Relaxed structures from a DFT study of a neutral S atom on Si's site in clean Si(001)-2×1, with its top layer of P

They can include metastable forms and reference structures, such as a clean host or a free molecule. Learned potentials proposed many of the starting structures, and made any amorphous part.

A slab (H32P16SSi207), relaxed in r2SCAN+rVV10 with the first 64 atoms held:
256
Lattice="15.3748 0 0 0 15.3748 0 0 0 32.5" pbc="T T F"
H 1.133 1.922 6
H 2.711 1.922 6
H 4.977 1.922 6
H 6.554 1.922 6
H 8.82 1.922 6
H 10.398 1.922 6
H 12.664 1.922 6
H 14.242 1.922 6
H 1.133 5.766 6
H 2.711 5.766 6
H 4.977 5.766 6
H 6.554 5.766 6
H 8.82 5.766 6
H 10.398 5.766 6
H 12.664 5.766 6
H 14.242 5.766 6
H 1.133 9.609 6
H 2.711 9.609 6
H 4.977 9.609 6
H 6.554 9.609 6
H 8.82 9.609 6
H 10.398 9.609 6
H 12.664 9.609 6
H 14.242 9.609 6
H 1.133 13.453 6
H 2.711 13.453 6
H 4.977 13.453 6
H 6.554 13.453 6
H 8.82 13.453 6
H 10.398 13.453 6
H 12.664 13.453 6
H 14.242 13.453 6
Si 0 1.922 6.968
Si 3.844 1.922 6.968
Si 7.687 1.922 6.968
Si 11.531 1.922 6.968
Si 0 5.766 6.968
Si 3.844 5.766 6.968
Si 7.687 5.766 6.968
Si 11.531 5.766 6.968
Si 0 9.609 6.968
Si 3.844 9.609 6.968
Si 7.687 9.609 6.968
Si 11.531 9.609 6.968
Si 0 13.453 6.968
Si 3.844 13.453 6.968
Si 7.687 13.453 6.968
Si 11.531 13.453 6.968
Si 0 0 8.327
Si 3.844 0 8.327
Si 7.687 0 8.327
Si 11.531 0 8.327
Si 0 3.844 8.327
Si 3.844 3.844 8.327
Si 7.687 3.844 8.327
Si 11.531 3.844 8.327
Si 0 7.687 8.327
Si 3.844 7.687 8.327
Si 7.687 7.687 8.327
Si 11.531 7.687 8.327
Si 0 11.531 8.327
Si 3.844 11.531 8.327
Si 7.687 11.531 8.327
Si 11.531 11.531 8.327
Si 1.92 0 9.678
Si 5.766 0 9.687
Si 9.611 0 9.678
Si 13.453 0 9.687
Si 1.921 3.842 9.68
Si 5.766 3.842 9.689
Si 9.61 3.842 9.68
Si 13.453 3.842 9.691
Si 1.921 7.687 9.68
Si 5.766 7.687 9.689
Si 9.61 7.687 9.68
Si 13.453 7.687 9.69
Si 1.921 11.533 9.68
Si 5.766 11.533 9.689
Si 9.61 11.533 9.68
Si 13.453 11.533 9.691
Si 1.919 1.919 11.034
Si 9.613 1.919 11.034
Si 1.919 5.765 11.033
Si 9.612 5.765 11.033
Si 1.92 9.61 11.033
Si 9.612 9.61 11.033
Si 1.918 13.455 11.034
Si 9.613 13.455 11.034
Si 5.766 1.919 11.051
Si 13.453 1.917 11.052
Si 5.766 5.765 11.05
Si 13.453 5.765 11.052
Si 5.766 9.61 11.05
Si 13.453 9.61 11.052
Si 5.765 13.455 11.051
Si 13.453 13.457 11.052
Si 0.008 1.917 12.405
Si 3.831 1.915 12.399
Si 7.7 1.915 12.399
Si 11.524 1.917 12.405
Si 0.009 5.764 12.403
Si 3.832 5.763 12.398
Si 7.699 5.763 12.398
Si 11.522 5.764 12.403
Si 0.01 9.611 12.404
Si 3.832 9.612 12.398
Si 7.699 9.612 12.398
Si 11.522 9.611 12.403
Si 0.008 13.458 12.405
Si 3.831 13.459 12.399
Si 7.7 13.459 12.399
Si 11.523 13.458 12.405
Si 0.018 0 13.774
Si 3.828 0 13.768
Si 7.704 0 13.768
Si 11.513 0 13.774
Si 0.01 3.839 13.761
Si 3.823 3.837 13.752
Si 7.709 3.837 13.752
Si 11.522 3.839 13.761
Si 0.014 7.688 13.761
Si 3.825 7.687 13.753
Si 7.707 7.687 13.753
Si 11.517 7.688 13.761
Si 0.01 11.536 13.761
Si 3.823 11.537 13.752
Si 7.708 11.538 13.752
Si 11.521 11.536 13.761
Si 5.766 -0.001 15.096
Si 13.453 0.001 15.098
Si 1.917 3.831 15.146
Si 5.766 3.825 15.065
Si 9.614 3.831 15.145
Si 13.453 3.848 15.098
Si 1.922 7.688 15.149
Si 5.766 7.687 15.071
Si 9.61 7.688 15.15
Si 13.453 7.688 15.091
Si 1.918 11.544 15.147
Si 5.766 11.549 15.065
Si 9.614 11.544 15.147
Si 13.453 11.528 15.098
Si 1.927 0 15.17
Si 9.604 0 15.171
Si 5.766 1.923 16.44
Si 13.453 1.925 16.442
Si 5.766 5.748 16.392
Si 13.453 5.773 16.446
Si 5.765 9.626 16.393
Si 13.453 9.603 16.446
Si 5.766 13.451 16.441
Si 13.453 13.451 16.443
Si 1.929 1.925 16.544
Si 9.602 1.925 16.544
Si 1.909 5.754 16.508
Si 9.623 5.754 16.508
Si 1.91 9.621 16.509
Si 9.621 9.621 16.51
Si 1.93 13.45 16.545
Si 9.601 13.45 16.545
Si 11.579 1.926 17.849
Si 15.326 1.926 17.848
Si 3.892 5.723 17.788
Si 7.64 5.723 17.788
Si 11.574 5.769 17.848
Si 15.332 5.77 17.848
Si 11.574 9.607 17.848
Si 15.332 9.607 17.848
Si 3.893 9.65 17.791
Si 7.638 9.65 17.792
Si 11.579 13.45 17.849
Si 15.327 13.45 17.849
Si 3.906 1.927 17.861
Si 7.625 1.927 17.861
Si 3.906 13.446 17.863
Si 7.625 13.446 17.863
Si 3.935 7.685 19.042
Si 7.596 7.685 19.042
Si 3.932 0 19.219
Si 7.599 -0.001 19.219
Si 11.601 0.001 19.204
Si 15.305 0.001 19.204
Si 11.601 3.85 19.209
Si 15.305 3.85 19.209
Si 3.934 3.855 19.226
Si 7.597 3.855 19.226
Si 11.555 7.689 19.216
Si 15.351 7.689 19.216
Si 3.936 11.519 19.229
Si 7.595 11.519 19.23
Si 11.6 11.527 19.21
Si 15.306 11.527 19.21
S 5.765 7.686 20.315
Si 1.927 0.001 20.41
Si 9.604 0.001 20.41
Si 1.928 3.852 20.414
Si 9.603 3.852 20.414
Si 2.013 7.69 20.42
Si 9.518 7.69 20.42
Si 1.929 11.524 20.415
Si 9.602 11.524 20.416
Si 13.453 0.002 20.704
Si 13.453 3.848 20.712
Si 13.453 7.689 20.695
Si 13.453 11.53 20.712
Si 5.766 0 20.752
Si 5.766 3.871 20.772
Si 5.765 11.502 20.778
Si 1.927 1.925 21.694
Si 9.605 1.925 21.694
Si 1.967 5.767 21.714
Si 9.564 5.767 21.714
Si 1.969 9.612 21.717
Si 9.563 9.611 21.717
Si 1.927 13.452 21.695
Si 9.604 13.451 21.695
Si 13.453 1.92 22.123
Si 13.453 5.775 22.121
Si 13.453 9.602 22.121
Si 13.453 13.459 22.123
Si 5.766 1.933 22.163
Si 5.765 13.443 22.164
Si 5.765 5.611 22.392
Si 5.766 9.766 22.401
Si 0.209 1.921 23.244
Si 11.322 1.921 23.244
Si 0.217 5.777 23.24
Si 11.314 5.777 23.24
Si 0.217 9.602 23.239
Si 11.315 9.602 23.24
Si 0.208 13.458 23.243
Si 11.323 13.458 23.243
Si 3.615 1.93 23.277
Si 7.917 1.93 23.276
Si 3.614 13.447 23.278
Si 7.917 13.447 23.279
Si 3.61 5.751 23.352
Si 7.921 5.751 23.352
Si 3.612 9.633 23.357
Si 7.92 9.632 23.357
P 0.757 0.002 24.522
P 3.054 0.002 24.535
P 8.477 0.002 24.535
P 10.774 0.002 24.522
P 0.72 3.842 24.521
P 10.811 3.841 24.521
P 0.737 7.689 24.539
P 10.795 7.689 24.539
P 0.714 11.538 24.522
P 10.817 11.538 24.522
P 3.01 3.822 24.58
P 8.52 3.822 24.58
P 3.033 7.69 24.6
P 8.499 7.69 24.601
P 3.003 11.559 24.584
P 8.528 11.558 24.584

A slab (H32P16SSi207), relaxed in r2SCAN+rVV10 with the first 64 atoms held:
256
Lattice="15.3748 0 0 0 15.3748 0 0 0 32.5" pbc="T T F"
H 1.133 1.922 6
H 2.711 1.922 6
H 4.977 1.922 6
H 6.554 1.922 6
H 8.82 1.922 6
H 10.398 1.922 6
H 12.664 1.922 6
H 14.242 1.922 6
H 1.133 5.766 6
H 2.711 5.766 6
H 4.977 5.766 6
H 6.554 5.766 6
H 8.82 5.766 6
H 10.398 5.766 6
H 12.664 5.766 6
H 14.242 5.766 6
H 1.133 9.609 6
H 2.711 9.609 6
H 4.977 9.609 6
H 6.554 9.609 6
H 8.82 9.609 6
H 10.398 9.609 6
H 12.664 9.609 6
H 14.242 9.609 6
H 1.133 13.453 6
H 2.711 13.453 6
H 4.977 13.453 6
H 6.554 13.453 6
H 8.82 13.453 6
H 10.398 13.453 6
H 12.664 13.453 6
H 14.242 13.453 6
Si 0 1.922 6.968
Si 3.844 1.922 6.968
Si 7.687 1.922 6.968
Si 11.531 1.922 6.968
Si 0 5.766 6.968
Si 3.844 5.766 6.968
Si 7.687 5.766 6.968
Si 11.531 5.766 6.968
Si 0 9.609 6.968
Si 3.844 9.609 6.968
Si 7.687 9.609 6.968
Si 11.531 9.609 6.968
Si 0 13.453 6.968
Si 3.844 13.453 6.968
Si 7.687 13.453 6.968
Si 11.531 13.453 6.968
Si 0 0 8.327
Si 3.844 0 8.327
Si 7.687 0 8.327
Si 11.531 0 8.327
Si 0 3.844 8.327
Si 3.844 3.844 8.327
Si 7.687 3.844 8.327
Si 11.531 3.844 8.327
Si 0 7.687 8.327
Si 3.844 7.687 8.327
Si 7.687 7.687 8.327
Si 11.531 7.687 8.327
Si 0 11.531 8.327
Si 3.844 11.531 8.327
Si 7.687 11.531 8.327
Si 11.531 11.531 8.327
Si 1.921 0 9.679
Si 5.766 0.001 9.688
Si 9.61 0.001 9.679
Si 13.453 0.005 9.688
Si 1.921 3.842 9.679
Si 5.766 3.842 9.689
Si 9.61 3.842 9.679
Si 13.453 3.843 9.69
Si 1.921 7.686 9.679
Si 5.766 7.686 9.689
Si 9.61 7.686 9.679
Si 13.453 7.686 9.69
Si 1.921 11.531 9.68
Si 5.766 11.532 9.689
Si 9.61 11.531 9.68
Si 13.453 11.532 9.691
Si 1.92 1.921 11.035
Si 9.611 1.921 11.035
Si 1.92 5.763 11.034
Si 9.611 5.763 11.034
Si 1.92 9.608 11.033
Si 9.611 9.608 11.033
Si 1.919 13.454 11.033
Si 5.765 13.455 11.05
Si 9.612 13.454 11.033
Si 13.453 13.46 11.047
Si 5.766 1.921 11.053
Si 13.453 1.924 11.056
Si 5.766 5.763 11.051
Si 13.453 5.763 11.053
Si 5.766 9.609 11.05
Si 13.453 9.608 11.052
Si 0.011 1.923 12.407
Si 3.831 1.92 12.402
Si 7.7 1.92 12.402
Si 11.52 1.923 12.407
Si 0.011 5.761 12.404
Si 3.832 5.761 12.4
Si 7.699 5.761 12.4
Si 11.52 5.761 12.404
Si 0.01 9.607 12.403
Si 3.832 9.609 12.398
Si 7.699 9.609 12.398
Si 11.521 9.607 12.403
Si 0.006 13.459 12.4
Si 3.831 13.458 12.397
Si 7.7 13.458 12.397
Si 11.525 13.459 12.4
Si 3.822 11.535 13.75
Si 7.709 11.535 13.75
Si 0.018 0.001 13.768
Si 3.827 0 13.765
Si 7.704 0 13.765
Si 11.514 0.002 13.768
Si 0.019 3.843 13.77
Si 3.825 3.84 13.762
Si 7.706 3.84 13.762
Si 11.512 3.843 13.77
Si 0.016 7.682 13.762
Si 3.824 7.684 13.754
Si 7.707 7.684 13.754
Si 11.515 7.682 13.762
Si 0.007 11.535 13.753
Si 11.524 11.535 13.753
Si 5.766 0.002 15.089
Si 5.766 3.831 15.08
Si 13.453 3.836 15.093
Si 5.765 7.682 15.072
Si 13.453 7.676 15.089
Si 1.912 11.545 15.136
Si 5.766 11.545 15.063
Si 9.619 11.545 15.136
Si 13.453 11.519 15.092
Si 13.453 15.369 15.092
Si 1.924 0.005 15.163
Si 9.607 0.005 15.163
Si 1.927 3.842 15.167
Si 9.604 3.842 15.167
Si 1.923 7.682 15.154
Si 9.608 7.682 15.153
Si 5.766 1.92 16.44
Si 13.453 1.914 16.439
Si 5.766 5.756 16.413
Si 13.453 5.757 16.439
Si 5.765 9.619 16.39
Si 13.453 9.591 16.44
Si 13.453 13.442 16.433
Si 5.766 13.452 16.428
Si 1.931 1.923 16.548
Si 9.6 1.923 16.547
Si 1.928 5.768 16.544
Si 9.604 5.768 16.544
Si 1.9 9.621 16.497
Si 9.63 9.621 16.497
Si 1.921 13.453 16.529
Si 9.61 13.453 16.529
Si 11.581 1.91 17.847
Si 15.324 1.91 17.847
Si 3.919 5.75 17.844
Si 7.612 5.75 17.843
Si 11.581 5.749 17.848
Si 15.326 5.749 17.848
Si 11.576 9.589 17.844
Si 15.328 9.59 17.844
Si 3.881 9.658 17.771
Si 7.649 9.658 17.772
Si 11.583 13.438 17.84
Si 15.323 13.437 17.841
Si 3.897 13.464 17.837
Si 7.634 13.463 17.837
Si 3.908 1.934 17.863
Si 7.623 1.934 17.863
Si 3.889 7.744 19.079
Si 7.641 7.743 19.08
Si 3.93 0 19.211
Si 7.601 0 19.211
Si 3.951 3.85 19.246
Si 7.58 3.85 19.245
Si 11.601 3.828 19.211
Si 15.305 3.828 19.211
Si 11.577 7.664 19.209
Si 15.328 7.664 19.209
Si 3.918 11.534 19.184
Si 7.613 11.534 19.185
Si 11.608 11.511 19.199
Si 15.298 11.512 19.2
Si 11.605 15.356 19.201
Si 15.301 15.356 19.2
Si 1.931 3.824 20.413
Si 9.601 3.823 20.412
Si 1.97 7.645 20.422
Si 9.56 7.644 20.422
Si 1.925 11.504 20.394
Si 9.606 11.503 20.394
Si 1.926 15.356 20.401
Si 9.605 15.356 20.401
S 5.765 7.785 20.472
Si 13.453 3.818 20.713
Si 13.453 7.665 20.704
Si 5.765 11.502 20.691
Si 13.453 11.503 20.714
Si 13.453 15.345 20.707
Si 5.766 15.358 20.738
Si 5.766 3.86 20.816
Si 1.924 1.897 21.695
Si 9.609 1.896 21.695
Si 1.972 5.725 21.726
Si 9.558 5.723 21.726
Si 1.926 9.577 21.678
Si 9.607 9.576 21.678
Si 1.926 13.426 21.676
Si 9.605 13.425 21.676
Si 13.454 1.885 22.123
Si 13.453 5.744 22.12
Si 5.766 9.594 22.11
Si 13.454 9.578 22.135
Si 5.766 13.414 22.128
Si 13.453 13.422 22.13
Si 5.767 1.907 22.173
Si 5.766 5.573 22.445
Si 0.206 1.883 23.244
Si 11.327 1.882 23.244
Si 0.214 5.733 23.239
Si 11.317 5.731 23.239
Si 3.631 9.517 23.232
Si 7.902 9.517 23.232
Si 0.224 9.562 23.248
Si 11.309 9.561 23.248
Si 0.224 13.417 23.241
Si 3.628 13.415 23.242
Si 7.903 13.414 23.242
Si 11.307 13.416 23.241
Si 3.611 1.896 23.281
Si 7.923 1.895 23.281
Si 3.623 5.673 23.364
Si 7.908 5.673 23.365
P 0.694 3.794 24.533
P 10.839 3.793 24.533
P 0.757 7.647 24.529
P 10.775 7.646 24.53
P 0.799 11.489 24.502
P 3.096 11.477 24.498
P 8.436 11.475 24.499
P 10.733 11.488 24.502
P 0.767 15.333 24.518
P 3.064 15.328 24.524
P 8.468 15.327 24.524
P 10.765 15.332 24.518
P 2.982 3.767 24.595
P 8.55 3.765 24.595
P 3.056 7.646 24.559
P 8.476 7.645 24.558

A slab (H32P16SSi207), relaxed in r2SCAN+rVV10 with the first 64 atoms held:
256
Lattice="15.3748 0 0 0 15.3748 0 0 0 32.5" pbc="T T F"
H 1.133 1.922 6
H 2.711 1.922 6
H 4.977 1.922 6
H 6.554 1.922 6
H 8.82 1.922 6
H 10.398 1.922 6
H 12.664 1.922 6
H 14.242 1.922 6
H 1.133 5.766 6
H 2.711 5.766 6
H 4.977 5.766 6
H 6.554 5.766 6
H 8.82 5.766 6
H 10.398 5.766 6
H 12.664 5.766 6
H 14.242 5.766 6
H 1.133 9.609 6
H 2.711 9.609 6
H 4.977 9.609 6
H 6.554 9.609 6
H 8.82 9.609 6
H 10.398 9.609 6
H 12.664 9.609 6
H 14.242 9.609 6
H 1.133 13.453 6
H 2.711 13.453 6
H 4.977 13.453 6
H 6.554 13.453 6
H 8.82 13.453 6
H 10.398 13.453 6
H 12.664 13.453 6
H 14.242 13.453 6
Si 0 1.922 6.968
Si 3.844 1.922 6.968
Si 7.687 1.922 6.968
Si 11.531 1.922 6.968
Si 0 5.766 6.968
Si 3.844 5.766 6.968
Si 7.687 5.766 6.968
Si 11.531 5.766 6.968
Si 0 9.609 6.968
Si 3.844 9.609 6.968
Si 7.687 9.609 6.968
Si 11.531 9.609 6.968
Si 0 13.453 6.968
Si 3.844 13.453 6.968
Si 7.687 13.453 6.968
Si 11.531 13.453 6.968
Si 0 0 8.327
Si 3.844 0 8.327
Si 7.687 0 8.327
Si 11.531 0 8.327
Si 0 3.844 8.327
Si 3.844 3.844 8.327
Si 7.687 3.844 8.327
Si 11.531 3.844 8.327
Si 0 7.687 8.327
Si 3.844 7.687 8.327
Si 7.687 7.687 8.327
Si 11.531 7.687 8.327
Si 0 11.531 8.327
Si 3.844 11.531 8.327
Si 7.687 11.531 8.327
Si 11.531 11.531 8.327
Si 1.922 0 9.678
Si 5.766 0 9.691
Si 9.609 0 9.679
Si 13.452 0 9.691
Si 1.922 3.844 9.678
Si 5.766 3.844 9.69
Si 9.609 3.844 9.679
Si 13.452 3.844 9.69
Si 1.922 7.687 9.678
Si 5.766 7.687 9.689
Si 9.609 7.687 9.679
Si 13.452 7.687 9.689
Si 1.922 11.531 9.678
Si 5.766 11.531 9.69
Si 9.609 11.531 9.679
Si 13.452 11.531 9.69
Si 1.922 1.922 11.032
Si 9.609 1.922 11.033
Si 1.922 5.766 11.031
Si 9.609 5.766 11.032
Si 1.922 9.609 11.031
Si 9.609 9.609 11.032
Si 1.922 13.453 11.032
Si 9.609 13.453 11.033
Si 5.767 1.923 11.053
Si 13.451 1.923 11.053
Si 5.767 5.766 11.053
Si 13.451 5.766 11.053
Si 5.767 9.609 11.053
Si 13.451 9.609 11.053
Si 5.767 13.452 11.053
Si 13.451 13.452 11.053
Si 0.012 1.923 12.399
Si 3.833 1.923 12.4
Si 7.701 1.925 12.404
Si 11.518 1.924 12.404
Si 0.011 5.767 12.399
Si 3.832 5.766 12.399
Si 7.701 5.767 12.402
Si 11.517 5.766 12.402
Si 0.011 9.609 12.399
Si 3.832 9.608 12.399
Si 7.701 9.608 12.402
Si 11.517 9.608 12.402
Si 0.011 13.452 12.399
Si 3.833 13.451 12.4
Si 7.701 13.45 12.404
Si 11.517 13.45 12.404
Si 0.017 0 13.756
Si 3.825 0 13.756
Si 7.705 0 13.759
Si 11.512 0 13.759
Si 0.018 3.846 13.757
Si 3.827 3.846 13.758
Si 7.709 3.848 13.764
Si 11.51 3.847 13.763
Si 0.018 7.688 13.758
Si 3.825 7.687 13.758
Si 7.708 7.688 13.762
Si 11.51 7.687 13.762
Si 0.017 11.53 13.757
Si 3.827 11.528 13.759
Si 7.709 11.527 13.764
Si 11.51 11.527 13.764
Si 5.764 0 15.078
Si 13.453 0 15.078
Si 5.767 3.849 15.081
Si 13.452 3.848 15.079
Si 5.766 7.688 15.078
Si 13.452 7.687 15.078
Si 5.767 11.526 15.081
Si 13.452 11.527 15.079
Si 1.921 0 15.151
Si 9.609 0 15.154
Si 1.922 3.846 15.151
Si 9.61 3.855 15.167
Si 1.921 7.687 15.154
Si 9.609 7.687 15.165
Si 1.922 11.529 15.151
Si 9.609 11.52 15.168
Si 5.761 1.924 16.417
Si 13.455 1.924 16.417
Si 5.769 5.776 16.427
Si 13.45 5.774 16.425
Si 5.768 9.599 16.427
Si 13.449 9.601 16.425
Si 5.761 13.451 16.417
Si 13.455 13.451 16.417
Si 1.921 1.924 16.522
Si 9.608 1.925 16.527
Si 1.922 5.765 16.527
Si 1.921 9.61 16.527
Si 1.921 13.451 16.522
Si 9.609 13.45 16.527
Si 9.611 5.776 16.554
Si 9.61 9.599 16.554
Si 3.896 1.924 17.828
Si 7.627 1.922 17.825
Si 11.589 1.923 17.825
Si 15.32 1.924 17.828
Si 3.899 5.768 17.831
Si 11.598 5.778 17.85
Si 15.319 5.767 17.83
Si 3.898 9.608 17.831
Si 15.318 9.607 17.83
Si 3.896 13.451 17.828
Si 7.627 13.452 17.825
Si 11.589 13.452 17.826
Si 15.32 13.451 17.828
Si 7.624 5.776 17.851
Si 7.624 9.598 17.851
Si 11.597 9.597 17.851
Si 3.918 0 19.183
Si 7.599 0 19.18
Si 11.617 0 19.179
Si 15.298 0 19.182
Si 3.916 3.846 19.186
Si 7.586 3.844 19.184
Si 11.626 3.847 19.183
Si 15.298 3.846 19.186
Si 3.91 7.689 19.185
Si 7.426 7.687 19.2
Si 11.801 7.688 19.192
Si 15.309 7.687 19.184
Si 3.917 11.53 19.187
Si 7.589 11.529 19.184
Si 11.628 11.529 19.184
Si 15.299 11.529 19.186
Si 9.606 3.87 20.334
S 9.586 7.688 20.344
Si 9.608 11.506 20.335
Si 1.92 0 20.382
Si 9.608 0 20.357
Si 1.919 3.845 20.385
Si 1.923 7.688 20.374
Si 1.921 11.53 20.385
Si 5.757 0 20.694
Si 13.458 0.001 20.694
Si 5.751 3.846 20.703
Si 13.461 3.847 20.702
Si 5.683 7.688 20.738
Si 13.537 7.688 20.734
Si 5.753 11.528 20.702
Si 13.463 11.529 20.702
Si 9.607 1.937 21.634
Si 9.601 5.789 21.64
Si 9.601 9.587 21.641
Si 9.607 13.438 21.636
Si 1.92 1.922 21.666
Si 1.92 5.771 21.662
Si 1.919 9.605 21.662
Si 1.92 13.453 21.666
Si 5.753 1.921 22.112
Si 13.461 1.922 22.111
Si 5.728 5.765 22.124
Si 13.485 5.767 22.122
Si 5.728 9.61 22.124
Si 13.485 9.609 22.122
Si 5.754 13.453 22.112
Si 13.461 13.454 22.111
Si 0.222 1.921 23.235
Si 3.617 1.92 23.235
Si 7.903 1.927 23.193
Si 11.311 1.926 23.193
Si 0.237 5.76 23.243
Si 3.601 5.759 23.243
Si 7.887 5.818 23.18
Si 11.322 5.822 23.172
Si 0.237 9.616 23.242
Si 3.601 9.615 23.243
Si 7.887 9.558 23.18
Si 11.323 9.553 23.173
Si 7.903 13.449 23.195
Si 11.312 13.448 23.193
Si 0.222 13.455 23.235
Si 3.618 13.454 23.235
P 8.457 3.883 24.41
P 10.757 3.886 24.404
P 8.458 11.494 24.411
P 10.757 11.489 24.406
P 0.77 0.001 24.508
P 3.069 0 24.508
P 8.46 0.001 24.464
P 10.755 0 24.464
P 0.771 3.839 24.513
P 3.068 3.836 24.513
P 0.772 7.688 24.512
P 3.065 7.687 24.513
P 8.457 7.688 24.48
P 10.755 7.687 24.477
P 0.771 11.538 24.512
P 3.067 11.537 24.513
